{"compound": "In3Sc10Sb3", "space_group": "P-62m, No. 189", "method": "r2SCAN", "electrons per atom (filled shells, Sb 5s)": 1.5, "band centre from the Fermi level (filled shells, Sb 5s) [eV]": -10.17, "electrons per atom (filled shells, Sb 5p)": 3.9, "band centre from the Fermi level (filled shells, Sb 5p) [eV]": -3.37}
{"compound": "Rh4Mg3Sb", "space_group": "R-3m, No. 166", "method": "r2SCAN", "electrons per atom (filled shells, Rh 4d)": 8.8, "band centre from the Fermi level (filled shells, Rh 4d) [eV]": -2.40, "electrons per atom (filled shells, Sb 5s)": 1.5, "band centre from the Fermi level (filled shells, Sb 5s) [eV]": -10.95, "electrons per atom (filled shells, Sb 5p)": 3.4, "band centre from the Fermi level (filled shells, Sb 5p) [eV]": -4.99}
{"compound": "AlTiPd2", "space_group": "P4/mmm, No. 123", "method": "r2SCAN", "electrons per atom (filled shells, Pd 4d)": 9.3, "band centre from the Fermi level (filled shells, Pd 4d) [eV]": -4.06, "electrons per atom (filled shells, Ti 3d)": 2.8, "band centre from the Fermi level (filled shells, Ti 3d) [eV]": -1.76, "electrons per atom (filled shells, Al 3p)": 2.3, "band centre from the Fermi level (filled shells, Al 3p) [eV]": -4.30}
{"compound": "Cu2K3O4", "space_group": "Cmcm, No. 63", "method": "r2SCAN", "electrons per atom (filled shells, K 3p)": 5.9, "band centre from the valence band top (filled shells, K 3p) [eV]": -13.72, "electrons per atom (filled shells, Cu 3d)": 9.1, "band centre from the valence band top (filled shells, Cu 3d) [eV]": -3.42, "electrons per atom (filled shells, O 2p)": 5.1, "band centre from the valence band top (filled shells, O 2p) [eV]": -3.10}